Calculated properties

## HfSSe, two-dimensional crystal
DFT (LDA) results
ionization potential (IP): 5.87 eV

## AsP, two-dimensional crystal, +1.5% in-plane biaxial strain
DFT-PBEsol results
ionization potential (IP): 4.71 eV

## WTe$_{2}$, two-dimensional crystal
DFT-HSE06 results
ionization potential (IP): 5.01 eV

## ZrSSe, two-dimensional crystal, +1.5% in-plane biaxial strain
DFT-PBEsol results
remark: doubtful
ionization potential (IP): 5.86 eV

## Sb$_{4}$S$_{3}$Se$_{3}$, two-dimensional crystal
DFT-HSE06 results
remark: doubtful
ionization potential (IP): 6.01 eV

## Ga$_{2}$SeS, two-dimensional crystal
HSEsol results
ionization potential (IP): 6.58 eV

## CdGeI$_{6}$, two-dimensional crystal, -0.8% in-plane biaxial strain
PBE+rVV10L results
ionization potential (IP): 5.99 eV

## Sn3V2O8, sheet
HSEsol results
ionization potential (IP): 6.35 eV